Simulation summary

bare Mo(110) slab, full inhibitor layer of CF3COOH (bound by CF3COOH → C2OF3* + O* + ½ H2), surface cell area 1.54 nm², 3.9 molecules nm⁻² | r²SCAN+rVV10 (remark: the first product reacted further) | electron work function 6.12 eV
[Ga(C2F3O2)(H2O)5]²⁺ complex in water, octahedral, singlet, ligand bound by 1 carboxyl O; ligand, in any protonation state: trifluoroacetate | ωB97M-V/SMD//B3LYP-D4 with no outer waters | Ga IAO atomic charge 1.41 e | intrinsic atomic orbital charge on the trifluoroacetate ligand -0.59 e | mean IAO fragment charge per aquo ligand 0.24 e | charge of the most positive hydrogen atom in the intrinsic atomic orbital basis 0.458 e
gas-phase reaction Rh(EtCp)(cod) → RhH(cod) + cyclo[C(CHCH3)CHCHCHCH], cod: 1,5-cyclooctadiene | RPBE//PBE0-D3(BJ) (remark: not checked against measurements) | enthalpy of reaction at 298 K 222.6 kJ/mol
hydroxylated monoclinic HfO2(001), with 7.6 bridging OH per nm², reaction O-H* + (O)2Hf(NMe2)2* → (O)3Hf(NMe2)* + HNMe2 (later ligand exchange; following O-H* + Hf(NMe2)4 → O-Hf(NMe2)3* + HNMe2 and then O-H* + O-Hf(NMe2)3* → (O)2Hf(NMe2)2* + HNMe2; the grafted Hf is bonded to three O of the surface), 1.06 nm² cell | r²SCAN+rVV10 (remark: may be largely strain) | change in zero-point energy on reaction to the separated products -0.05 eV
protolytic equilibrium [Zn(C2O4)(H2O)4] ⇌ H⁺ + [Zn(C2O4)(OH)(H2O)2]⁻ + H2O in aqueous medium, ligand, in any protonation state: oxalate | LC-ωPBE-D3(BJ)/SMD//B3LYP-D4 with no outer waters and a literature proton hydration energy (remark: the same calculation in ωB97M-V/SMD missed its lab check; the method's mean absolute error on like measurements is 4.1 log units) | acid dissociation constant (pKa) at 25 °C 9.6
amorphous In-Ga-Zn-O (In:Ga:Zn = 1:3:2), Ga atom (bonded to 5 O; 3.69 Å from the defect) at an O vacancy holding one H (charge +1; as H on metal; the missing O was bonded to 1 In, 1 Ga and 1 Zn; nearest metals Zn at 1.7 Å, Ga at 2.0 Å, In at 2.6 Å, Ga at 3.1 Å and Ga at 3.2 Å) | HSE06 on r²SCAN geometries (remark: such values missed their lab check; a learned potential made the glass) | C_Q (e²qQ/h) of ⁷¹Ga -29.9 MHz
t-ZrO2 (space group P42/nmc) with 12.5% Nb on the cation sublattice and 3.12% compensating cation vacancies per cation site, σ = 0, single SQS configuration, Zr27Nb4O64 | HSE06 (remark: not checked against measurements; the tetragonal cell is distorted, and is tetragonal only on average) | orientationally averaged ε∞ 4.78
cobalt interstitial in amorphous Al2O3, q = +3, average of the lowest-energy sites of the cells | r2SCAN (remark: a learned potential made the glass; an electronic state is unsure) | Bader charge of Co 1.61 e | total spin magnetic moment 3.5 μ_B
gaseous Mo(NtBu)F2⁻, doublet, anion of: (tert-butylimido)difluoromolybdenum | r²SCAN-D4//ωB97X-D3(BJ) | electronic energy of the S = 3/2 state relative to the S = 1/2 state 0.26 eV
Ru(chd)(CO)3 adsorbed on Ru(10-15), chd: 1,3-cyclohexadiene | detailed balance with unit sticking on optB88-vdW//rev-vdW-DF2 (remark: the same calculation in rev-vdW-DF2 missed its lab check on binding energies; some starts fell apart, so it may be short-lived) | log10 of the desorption rate constant in s⁻¹ at 200 °C -19.6 | log10 of the desorption rate constant in s⁻¹ at 300 °C -12.5 | log10 of the desorption rate constant in s⁻¹ at 400 °C -7.6
tetragonal (P42/nmc) ZrO2 with Lu on 6.25% of the cation sites and Nb on 6.25% of the cation sites, stress-free, one quasi-random Zr28Lu2Nb2O64 cell | r²SCAN+rVV10 | effective number of nearest neighbors of Lu 7.6 | average bond distance of Lu to its bonded neighbors 2.275 Å | effective number of nearest neighbors of Zr 6.7 | average bond distance of Zr to its bonded neighbors 2.153 Å | effective number of nearest neighbors of Nb 4.4 | average bond distance of Nb to its bonded neighbors 1.929 Å
reaction AlH3(N(CH3)3)* → AlH3* + N(CH3)3* on Al-terminated θ-CuAl2(001) precovered with 1.1 dmap per nm², 1.83 nm² cell, dmap: 1-dimethylamino-2-propoxide | harmonic transition-state theory on RPBE//rev-vdW-DF2 (remark: the surface itself rearranges; no saddle was found on the path; may be too fast, as any rise to the separated fragments isn't counted) | log10 kf(200 °C) in s⁻¹ 8.6 | log10 kf(300 °C) in s⁻¹ 9.8 | log10 kf(400 °C) in s⁻¹ 10.6 | log10 of the reactive sticking coefficient at 300 °C, neglecting site blocking by the layer -1.2